Simulation summary

magnesium aluminium oxide (No. 141), As-on-Mg substitution (As(Mg)), 1 in every 4 substituted / DFT-r2SCAN / net magnetic moment of the simulation cell (spin only): 0.999 Bohr magnetons / maximum local spin moment: 0.411 Bohr magnetons
stannic sulfide (No. 166), Ta-on-Sn substitution (Ta(Sn)) (site 2 of 2), 1 in every 12 substituted / TM (remark: doubtful: the moment doesn't fit the electron count, so bands are partly filled on this k-mesh) / net magnetic moment of the simulation cell (spin only): 0.556 Bohr magnetons / maximum local spin moment: 0.176 Bohr magnetons
K2NiF4-type dibarium stannate, P-on-O substitution (P(O)) (next to 2 Sn), 1 in every 20 substituted / DFT-PBEsol / net magnetic moment of the simulation cell (spin only): 1 Bohr magnetons / maximum local spin moment: 0.403 Bohr magnetons
K2NaFeF6 (Fm-3m), neutral Na vacancy, 40-atom cell / PBEsol+U / net magnetic moment of the simulation cell (spin only): 19 Bohr magnetons / maximum local spin moment: 4.277 Bohr magnetons
Ca5CoO6 (No. 12), neutral Ca self-interstitial (Ca(i)), 36 atoms/cell / r2SCAN+rVV10 / net magnetic moment of the simulation cell (spin only): 7 Bohr magnetons / maximum local spin moment: 2.622 Bohr magnetons
ordered GaSe0.5S0.5 (No. 160), neutral Ga-on-S antisite defect (Ga(S)), 28 atoms/cell / DFT (LDA) (remark: doubtful) / net magnetic moment of the simulation cell (spin only): 0.001 Bohr magnetons / maximum local spin moment: 0.000 Bohr magnetons
caesium uranate (No. 139), vanadium-on-U substitution, 1 in every 5 substituted / DFT-r2SCAN / net magnetic moment of the simulation cell (spin only): 1 Bohr magnetons / maximum local spin moment: 0.120 Bohr magnetons
MgHgS2 (I-42d), neutral Mg vacancy, 40-atom cell / DFT-PBEsol (remark: doubtful: the moment doesn't fit the electron count, so bands are partly filled on this k-mesh) / net magnetic moment of the simulation cell (spin only): 1.122 Bohr magnetons / maximum local spin moment: 0.115 Bohr magnetons
CsInBr3 (P-1), Se substituting for Br (site 1 of 3), 1 in 18 / vdW-DF-cx / net magnetic moment of the simulation cell (spin only): 1 Bohr magnetons / maximum local spin moment: 0.433 Bohr magnetons
Rb2KMnF6 (I4/m), neutral F vacancy (6-fold site), 30-atom cell / r2SCAN+rVV10 / net magnetic moment of the simulation cell (spin only): 13 Bohr magnetons / maximum local spin moment: 3.969 Bohr magnetons
MgCdZn4S6 (No. 146), Ga-on-Cd substitution (Ga(Cd)), 1 in every 4 substituted / DFT-PBEsol (remark: doubtful: the moment doesn't fit the electron count, so bands are partly filled on this k-mesh) / net magnetic moment of the simulation cell (spin only): 0.750 Bohr magnetons / maximum local spin moment: 0.184 Bohr magnetons
RaCa2Sb2 (No. 164), Sn-on-Sb substitution (Sn(Sb)), 1 in every 12 substituted / DFT-PBEsol / net magnetic moment of the simulation cell (spin only): 1 Bohr magnetons / maximum local spin moment: 0.322 Bohr magnetons